First-principles data

amorphous HfO2 with 6.7 OH per nm², trichloro(cyclopentadienyl)hafnium adsorbed on a full inhibitor layer of acetylacetone (enol) (bound by Hacac + OH* → C5H7O2* + H2O; 3.3 per nm²), 1.19 nm² cell by optB88-vdW//r2SCAN+rVV10 (remark: not checked against measurements; one patch of a glass that a learned potential made) -> adsorption energy for molecular (undissociated) adsorption, negative if favorable -0.78 eV